| crystal | symmetry | system | method | remark | result | observed |
|---|---|---|---|---|---|---|
| trigonal MoS4Se4W3 | P3m1 | -1% isotropic strain within the (0001) plane | PET-OMat-S+D3(BJ) (machine-learned potential) | - | strain-induced change in total energy 2.913 meV atom⁻¹; mean in-plane normal stress in the tension-positive convention -2.528 GPa | - |
| ZrTiO4 | I-4m2 | -1.6% biaxial strain in the (001) plane | DFT-PBE | - | cell parameter a 3.857 Å; unit-cell edge length c 10.49 Å; mass per unit volume 4.322 g cm⁻³; average nearest-neighbour interatomic distance 1.991 Å; shortest bond length from Zr to its first coordination sphere 2.026 Å; distance from zirconium to the furthest atom in its first coordination sphere 2.211 Å | unstrained ZrTiO4 (orthorhombic, Pbcn): density = 5.15 g/cm³ (theoretical density from unit cell) |
| orthorhombic Ba3O9SnTi2 | Cmmm | -0.75% isotropic strain within the (010) plane | rigid-ion Morse (force field) | - | strain-induced change in total energy 1.581 meV atom⁻¹; mean in-plane normal stress in the tension-positive convention -2.581 GPa | - |
| La2RuAlO6 | I4/m | +0.5% biaxial strain in the (001) plane | DFT-PBEsol | - | cell parameter a 5.444 Å; unit-cell edge length c 7.785 Å; mass per unit volume 7.223 g cm⁻³; average nearest-neighbour interatomic distance 2.019 Å; shortest bond length from Al to its first coordination sphere 1.882 Å; distance from aluminum to the furthest atom in its first coordination sphere 1.895 Å | - |
| MoSSe | - | two-dimensional structure, biaxially strained in plane by +1.5% | DFT-r2SCAN | - | average nearest-neighbour interatomic distance 2.456 Å; vertical height h between the lowest and highest atoms 3.308 Å; shortest bond length from Se to its first coordination sphere 2.538 Å; distance from selenium to the furthest atom in its first coordination sphere 2.548 Å | - |
| MgCuAsCl | I-4m2 | - | PET-MAD-S 1.6 (machine-learned potential) | without LO-TO splitting | top zone-centre optical mode 358 cm^-1 | - |
| Ga2In2Se3Te | - | two-dimensional structure | DFT-r2SCAN | - | theoretical lowest direct bandgap 1.547 eV | - |
| tetragonal F4Ge | I4/mmm | - | PBE+D3(BJ) | - | static k value 17.1 | - |
| tetragonal Co2FeMn | P4/mmm | - | PET-OMat-S (machine-learned potential) | - | elastic tensor component C44 115.4 GPa; Poisson's ratio (Voigt–Reuss–Hill average) 0.262; longitudinal acoustic velocity (polycrystalline average) 5.872 km/s; aggregate shear-wave velocity V_S 3.335 km/s; Debye temperature Θ_D from the average sound velocity 486.0 K | - |
| rhombohedral Cu2H3IO3 | R-3m | - | SevenNet-l3i5 (machine-learned potential) | - | volume per atom 12.3 Å³ per atom | - |
| orthorhombic GeMgNa2O4 | Pmm2 | - | DFT-PBEsol | without LO-TO splitting | top zone-centre optical mode 621 cm^-1 | - |
| NbWS4 | Cmmm | - | DFT-PBE | - | volume per atom 19.5 Å³ per atom | - |
| orthorhombic N4TiV2W | Pmm2 | -0.8% isotropic strain within the (001) plane | DFT-PBE | - | density of electronic states g(E) within roughly 0.2 eV on either side of the Fermi level 0.155 states/eV per atom; strain-induced change in total energy 3.097 meV atom⁻¹; mean in-plane normal stress in the tension-positive convention -6.407 GPa | - |
| trigonal Bi2TiZn | P3m1 | +2.4% isotropic strain within the (0001) plane | DFT-PBE | - | cell parameter a 4.482 Å; unit-cell edge length c 7.083 Å; mass per unit volume 7.158 g cm⁻³; average nearest-neighbour interatomic distance 2.773 Å; shortest bond length from Zn to its first coordination sphere 2.776 Å; distance from zinc to the furthest atom in its first coordination sphere 3.035 Å | - |
| HfS3Se3W2 | - | two-dimensional structure, biaxially strained in plane by +1.5% | DFT-r2SCAN | - | strain-induced change in total energy 6.622 meV atom⁻¹; mean in-plane 2D stress (positive = tensile) 2.112 N/m | - |
| tetragonal Co2Mn2N | P4/mmm | -2% isotropic strain within the (110) plane | DFT-PBEsol | - | density of electronic states g(E) within roughly 0.2 eV on either side of the Fermi level 1.349 states/eV per atom; electron spin polarization in an energy window around E_F 19.14 %; largest single-site spin moment (m_max) 1.623 Bohr magnetons; strain-induced change in total energy 10.14 meV atom⁻¹; mean in-plane normal stress in the tension-positive convention -8.203 GPa | - |
| orthorhombic NaO4VZn | Cmcm | - | rev-vdW-DF2 | doubtful: it includes the strain energy of another functional's geometry | formation energy from the elements -2.17 eV per atom | - |
| monoclinic C2Ge3Si4Sn | Cm | - | GFN1-xTB (tight binding) | - | softest optical mode frequency at q = 0 (negative if unstable) 30.68 cm^-1 | - |
| trigonal HgSeTe2Zn2 | P3m1 | +4.5% equibiaxial strain in (10-10), other strain components zero | Stillinger-Weber (force field) | without LO-TO splitting | top zone-centre optical mode 272 cm^-1 | - |
| monoclinic Fe2GaP | P21 | +4.5% isotropic strain within the (001) plane | PET-OMat-S (machine-learned potential) | - | strain-induced change in total energy 29.55 meV atom⁻¹; mean in-plane normal stress in the tension-positive convention 8.173 GPa | - |
| EuPdRuAs2 | P4/nmm | - | WC | - | theoretical E_gap 0.00 eV | - |
| tetragonal ordered Sc0.5Al0.5N | P4/mmm | -1.5% isotropic strain within the (100) plane | DFT-r2SCAN | - | average electron effective mass 0.28 m0 | - |
| hexagonal GaNi6Sn | P-6m2 | - | SevenNet-l3i5 (machine-learned potential) | - | Voigt–Reuss–Hill shear modulus 53.42 GPa; modulus of elasticity (Hill average) 145.3 GPa; elastic tensor component C11 247.5 GPa; elastic tensor component C12 143.9 GPa; elastic tensor component C13 123.8 GPa; elastic tensor component C33 276.5 GPa | - |
| HfSSe | - | sheet | HSE06@PBE | - | theoretical lowest direct bandgap 1.718 eV | - |
| Zn2TiSnO6 | R3 | +1.5% uniaxial strain along [0001] | DFT-PBEsol | - | average lateral strain -0.398 % | - |
| hexagonal AlTi | P-6m2 | - | PET-OMat-S (machine-learned potential) | without LO-TO splitting | top zone-centre optical mode 349 cm^-1 | - |
| trigonal Te | P3121 | +1.5% biaxial strain in the (11-20) plane, other dimensions held | DFT (LDA) | - | strain-induced change in total energy 4.658 meV atom⁻¹; mean in-plane normal stress in the tension-positive convention 1.476 GPa | - |
| monoclinic AlB2N3 | Cc | - | PET-OMat-S (machine-learned potential) | - | volume per atom 9.1 Å³ per atom | - |
| tetragonal CoFe5MnPt | P4/mmm | - | SevenNet-0 (machine-learned potential) | - | softest optical mode frequency at q = 0 (negative if unstable) 55.58 cm^-1 | - |
| Cu7Ni | Fm-3m | - | DFT-PBEsol | - | formation energy from the elements 0.00 eV per atom | - |
| orthorhombic O9Pb3Ti2Zr | Cmm2 | [010], [100] shear strain component = +4.5% | MACE-MPA-0 (machine-learned potential) | - | strain-induced change in total energy 3.903 meV atom⁻¹; τ 1.879 GPa | - |
| ordered GaSe0.5S0.5 | - | two-dimensional structure | DFT-PBE | without LO-TO splitting | top zone-centre optical mode 334 cm^-1 | - |